First-principles data

Compound	Symmetry	System	Theory	Remark	Result
PtAg2CuAl4	P3m1	-	r2SCAN-L	-	heat of formation -0.28 eV/atom
Nb3Mo2Cu	Cmmm	-	MACE-MPA-0 (machine-learned potential)	-	frequency of the lowest Γ-point optical mode (negative values denote imaginary frequencies) 84.43 1/cm
Ta3SBr7	Cm	-	HSE06+D3(BJ)	-	optical absorption threshold at 10 per micron 1.728 eV; reflectivity at 589 nm 14.41 %; n(589 nm) 2.203; extinction coefficient κ (λ = 589 nm) 0.191; n(193 nm) 2.405; extinction coefficient κ (λ = 193 nm) 0.837
LaCuSe	P4/nmm	-	PBEsol	-	density of electronic states g(E) within roughly 0.2 eV on either side of the Fermi level 0.156 states/eV per atom
AgCuAuI2Br2	Ama2	-	GFN1-xTB (tight binding)	-	atomic volume 31.9 A^3/atom
ordered Fe7Al0.5Ga0.5	Cmmm	-	GAM	-	density of electronic states g(E) within roughly 0.4 eV on either side of the Fermi level 0.705 states/eV per atom; DOS spin polarization near EF -48.88 %; maximum site-projected spin moment 2.642 μB
Pd3Ni3Ag2AuSn6	R3	-1% biaxial strain in the (10-10) plane	PBEsol	-	atomic volume 17.6 A^3/atom
Ba4SbAsBr2	I-4m2	in the unit cell of Sr4SbAsBr2	PBEsol	-	isotropic shear modulus μ (Hill approximation) 19.18 GPa; VRH Young's modulus 51.03 GPa; C11 146.6 GPa; C12 14.53 GPa; C13 11.89 GPa; C33 92.28 GPa
InGaAl8As4P6	Pm	-0.75% (001) biaxial strain	r2SCAN	-	mh* (harmonic average over directions) 0.339 mₑ; total energy per atom referenced to zero strain 1.479 meV/atom; average of the two in-plane principal stresses (tension taken as positive) -1.434 GPa
NiCoPd3Al	P-6m2	in the unit cell of NiAuPd3Al	LDA+SOC	-	net magnetic moment μ 0.39 μB per atom
PtCo3	Pm-3m	-	LDA	doubtful	avg. Fermi velocity vF 3.062 10⁵ m/s
W4Ni	I4/m	-1% (001) biaxial strain	PBEsol	-	atomic volume 14.7 A^3/atom
LaCr2Si2	I4/mmm	-	TASK	not the ground state; doubtful	DOS spin polarization near EF -3.84 %
C7H13Cl2N	P2_12_12_1	under 1 GPa	HSE06+D3(BJ)	doubtful: the cell isn't fully relaxed	calculated minimum direct band gap 6.616 eV
U2Co3Si	P6_3/mmc	-	r2SCAN	-	density of electronic states g(E) within roughly 0.4 eV on either side of the Fermi level 0.976 states/eV per atom; DOS spin polarization near EF 29.58 %; maximum site-projected spin moment 0.947 μB
HfTiO4	P-4m2	-	GW (G₀W₀@PBE)	-	calculated minimum direct band gap 4.021 eV